DFT results

With HSE06 on r2SCAN geometries, we obtain for an O atom (bonded to 2 Ga and 1 Zn; 3.14 Å from the defect) at interstitial H (charge -1; as a hydroxyl; nearest metals Zn at 2.3 Å, In at 2.4 Å, Zn at 2.4 Å, Zn at 2.5 Å and Zn at 2.8 Å) in amorphous InGaZnO4 (remark: such values missed their lab check; a learned potential made the glass; it may ionize in a larger cell; metals trap two of the electrons, and in HSE06 such forms are almost never as stable as charge +1; includes a lasting rearrangement of the glass) a quadrupole coupling C_Q of ¹⁷O of 4.38 MHz.